B3 AlAs was studied in DFT (PBEsol), where its shear modulus (Hill average) equals 39.45 GPa, its Young's modulus (Hill average) equals 100.2 GPa, its elastic constant C11 equals 107.9 GPa, its elastic constant C12 equals 54.59 GPa, its elastic constant C44 equals 51.32 GPa and its Poisson's ratio (Hill average) equals 0.269. In experiments on AlAs (F-43m), the shear modulus is 44 GPa, the Young's modulus is 116 GPa, the C11 is 119.9 GPa (zincblende), the C12 is 57.5 GPa (zincblende), the C44 is 59.5 GPa (zinc blende, 300 K) and the Poisson's ratio is 0.27.

Within PBE+D3(BJ), Al2SbAs (space group P-4m2) is found to have a shear modulus (Hill average) of 33.46 GPa, a Young's modulus (Hill average) of 84.75 GPa, an energy of mixing from AlAs and AlSb in the F-43m structure of 32.94 meV/atom, a Poisson's ratio (Hill average) of 0.267, a longitudinal speed of sound in a polycrystal of 5.143 km/s and a transverse speed of sound in a polycrystal of 2.901 km/s.

Cd4Se3S (space group P-43m) was studied in Stillinger-Weber (force field), where its shear modulus (Hill average) equals 33.47 GPa, its Young's modulus (Hill average) equals 83.56 GPa, its energy of mixing from CdSe and CdS in the F-43m structure equals 3.546 meV/atom, its Poisson's ratio (Hill average) equals 0.248, its longitudinal speed of sound in a polycrystal equals 4.249 km/s and its transverse speed of sound in a polycrystal equals 2.459 km/s.

ordered MgSe₀.₅S₀.₅ (space group Cm, No. 8) was studied in PET-MAD-S 1.6 (machine-learned potential), where its shear modulus (Hill average) equals 18.33 GPa, its Young's modulus (Hill average) equals 49.23 GPa, its energy of mixing from MgSe and MgS in the P63mc structure equals 2.529 meV/atom, its Poisson's ratio (Hill average) equals 0.343, its longitudinal speed of sound in a polycrystal equals 5.322 km/s and its transverse speed of sound in a polycrystal equals 2.602 km/s.

ordered NiAl₀.₅In₂.₅ (space group P2/m, No. 10) was studied in PET-OMat-S (machine-learned potential), where its shear modulus (Hill average) equals 11.49 GPa, its Young's modulus (Hill average) equals 32.04 GPa and its highest zone-centre vibration of the computed cell equals 205.7 cm⁻¹.

Within PET-OMat-S (machine-learned potential), Al₃AsGaSb₃ (space group R3m, No. 160) is found to have a shear modulus (Hill average) of 29.95 GPa, a Young's modulus (Hill average) of 75.20 GPa, an elastic constant C11 of 95.34 GPa, an elastic constant C12 of 31.19 GPa, an elastic constant C13 of 25.69 GPa and an elastic constant C33 of 105.5 GPa.

Within GFN1-xTB (tight binding), zinc-blende Si₀.₅Ge₀.₅ (space group F-43m, No. 216) is found to have a shear modulus (Hill average) of 39.14 GPa, a Young's modulus (Hill average) of 100.3 GPa, an elastic constant C11 of 114.4 GPa, an elastic constant C12 of 57.32 GPa, an elastic constant C44 of 48.37 GPa and a Poisson's ratio (Hill average) of 0.281.

Within MACE-MPA-0 (machine-learned potential), AlGa₂O₆Sc (space group R3, No. 146) is found to have a shear modulus (Hill average) of 86.70 GPa, a Young's modulus (Hill average) of 225.5 GPa, an elastic constant C11 of 343.0 GPa, an elastic constant C12 of 156.1 GPa, an elastic constant C13 of 107.8 GPa and an elastic constant C33 of 282.2 GPa.

Within PET-MAD-S 1.6 (machine-learned potential), BaSrCd4P4 (space group C2/m) is found to have a shear modulus (Hill average) of 32.99 GPa, a Young's modulus (Hill average) of 82.38 GPa, a highest zone-centre vibration of the computed cell of 277.4 cm⁻¹, an energy of mixing from BaCd2P2 and SrCd2P2 in the P-3m1 structure of 5.668 meV/atom, a Poisson's ratio (Hill average) of 0.249 and a longitudinal speed of sound in a polycrystal of 4.304 km/s.

Within PET-OMAD-S (machine-learned potential), ordered Mg₀.₂₅Zn₀.₇₅ (space group P6₃/mmc, No. 194) is found to have a shear modulus (Hill average) of 25.15 GPa, a Young's modulus (Hill average) of 67.13 GPa, an elastic constant C11 of 91.24 GPa, an elastic constant C12 of 47.23 GPa, an elastic constant C13 of 55.99 GPa and an elastic constant C33 of 114.7 GPa.

Within MACE-MPA-0 (machine-learned potential), Cu2InGaO4 (space group P-3m1) is found to have a shear modulus (Hill average) of 43.81 GPa, a Young's modulus (Hill average) of 118.1 GPa, an elastic constant C11 of 176.9 GPa, an elastic constant C12 of 83.61 GPa, an elastic constant C13 of 87.25 GPa and an elastic constant C33 of 336.9 GPa.

Within DFT (PBEsol), CdIn₄MgO₈ (space group F-43m, No. 216) is found to have a shear modulus (Hill average) of 48.08 GPa, a Young's modulus (Hill average) of 129.5 GPa, a highest zone-centre vibration of the computed cell of 610.1 cm⁻¹, a Poisson's ratio (Hill average) of 0.347, a longitudinal speed of sound in a polycrystal of 5.706 km/s and a transverse speed of sound in a polycrystal of 2.763 km/s.

Within MACE-MPA-0 (machine-learned potential), PdPtS₂Se₂ (space group P-1, No. 2) (remark: doubtful: it relaxed to a cell whose proportions differ from the given one's by over 8%) is found to have a shear modulus (Hill average) of 15.95 GPa, a Young's modulus (Hill average) of 39.50 GPa, a highest zone-centre vibration of the computed cell of 342.8 cm⁻¹, an energy of mixing from PdSeS and PtSeS in the P21/c structure of -2.626 meV/atom, a Poisson's ratio (Hill average) of 0.238 and a longitudinal speed of sound in a polycrystal of 2.811 km/s.

Al₃GaMg₆O₁₂ (space group Cm, No. 8) was studied in MACE-MPA-0 (machine-learned potential), where its shear modulus (Hill average) equals 44.25 GPa, its Young's modulus (Hill average) equals 121.0 GPa, its highest zone-centre vibration of the computed cell equals 706.9 cm⁻¹, its Poisson's ratio (Hill average) equals 0.367, its longitudinal speed of sound in a polycrystal equals 7.968 km/s and its transverse speed of sound in a polycrystal equals 3.650 km/s.

Within SevenNet-l3i5 (machine-learned potential), SiTeS (space group I212121) is found to have a shear modulus (Hill average) of 12.09 GPa, a Young's modulus (Hill average) of 29.47 GPa, a highest zone-centre vibration of the computed cell of 456.3 cm⁻¹, an energy of mixing from SiS2 and SiTe2 in the I-42d structure of 33.67 meV/atom, a Poisson's ratio (Hill average) of 0.219 and a longitudinal speed of sound in a polycrystal of 3.086 km/s.

ordered Sn₀.₂₅Si₀.₇₅C (space group P-43m, No. 215) was studied in MACE-MPA-0 (machine-learned potential), where its shear modulus (Hill average) equals 116.1 GPa, its Young's modulus (Hill average) equals 285.4 GPa, its highest zone-centre vibration of the computed cell equals 789.9 cm⁻¹, its energy of mixing from SiC and SnC in the F-43m structure equals 85.71 meV/atom, its Poisson's ratio (Hill average) equals 0.229 and its Vickers hardness (empirical estimate) equals 17.54 GPa.

Within PET-OMat-S (machine-learned potential), MnSnO3 (space group R3c) (remark: not the ground state) is found to have a shear modulus (Hill average) of 70.03 GPa, a Young's modulus (Hill average) of 182.0 GPa, an elastic constant C11 of 265.8 GPa, an elastic constant C12 of 122.2 GPa, an elastic constant C13 of 101.5 GPa and an elastic constant C33 of 201.0 GPa.

Within MACE-MPA-0 (machine-learned potential), GeN₄O₂Si₂Zr (space group P1, No. 1) is found to have a shear modulus (Hill average) of 45.20 GPa, a Young's modulus (Hill average) of 115.3 GPa, a highest zone-centre vibration of the computed cell of 889.5 cm⁻¹, an energy of mixing from GeSiN2O and ZrSiN2O in the Cm structure of 57.78 meV/atom, a Poisson's ratio (Hill average) of 0.275 and a longitudinal speed of sound in a polycrystal of 6.295 km/s.

Co₂Fe₂Ni₇Pt (space group Pmm2, No. 25) was studied in PET-OMat-S (machine-learned potential), where its shear modulus (Hill average) equals 92.88 GPa and its Young's modulus (Hill average) equals 236.2 GPa.

Within r2SCAN+rVV10, BaFGaO₂ (space group P4/mmm, No. 123) is found to have a shear modulus (Hill average) of 89.29 GPa, a Young's modulus (Hill average) of 222.8 GPa, an elastic constant C11 of 260.3 GPa, an elastic constant C12 of 133.7 GPa, an elastic constant C13 of 84.45 GPa and an elastic constant C33 of 216.2 GPa.

Within SevenNet-l3i5+D3(BJ) (machine-learned potential), Al₃As₃InSb (space group Cm, No. 8) is found to have a shear modulus (Hill average) of 24.64 GPa, a Young's modulus (Hill average) of 65.24 GPa, a highest zone-centre vibration of the computed cell of 352.0 cm⁻¹, a Poisson's ratio (Hill average) of 0.324, a Vickers hardness (empirical estimate) of 3.721 GPa and a longitudinal speed of sound in a polycrystal of 4.658 km/s.

Within SevenNet-0 (machine-learned potential), Nb₂O₈ScY (space group P2, No. 3) is found to have a shear modulus (Hill average) of 40.10 GPa, a Young's modulus (Hill average) of 109.0 GPa, a highest zone-centre vibration of the computed cell of 770.0 cm⁻¹, a Poisson's ratio (Hill average) of 0.358, a longitudinal speed of sound in a polycrystal of 6.098 km/s and a transverse speed of sound in a polycrystal of 2.864 km/s.

BiSSbTe₂ (space group C2/m, No. 12) was studied in PET-OMat-S+D3(BJ) (machine-learned potential), where its shear modulus (Hill average) equals 19.05 GPa and its Young's modulus (Hill average) equals 48.48 GPa.

Within PET-OMAD-S (machine-learned potential), Al₂GaInP₄ (space group R3m, No. 160) is found to have a shear modulus (Hill average) of 38.08 GPa, a Young's modulus (Hill average) of 97.90 GPa, an elastic constant C11 of 134.0 GPa, an elastic constant C12 of 50.44 GPa, an elastic constant C13 of 41.95 GPa and an elastic constant C33 of 148.3 GPa.